Formula & Symmetry & Functional & Wavelength of the dip in R(λ) [nm] & Reflectivity at the dip [%] \\
\hline
Bi2O7Y2 & #227 & DFT (r2SCAN) & 440 & 16 \\
FeNiTi2 & #225 & DFT (r2SCAN) & 460 & 49 \\
Ti8FeCo2 & C2/m & DFT (r2SCAN) & 650 & 55 \\
S6Sb2Ta3 & #193 & DFT (r2SCAN) & 480 & 33 \\
Pd3Rh2Sc4 & #164 & DFT (r2SCAN) & 390 & 36 \\
GePd5Zr & #123 & DFT (r2SCAN) & 400 & 50 \\
HfIrPtZn & #216 & DFT (r2SCAN) & 480 & 33 \\
UPtSn & F-43m & DFT (r2SCAN) & 390 & 35 \\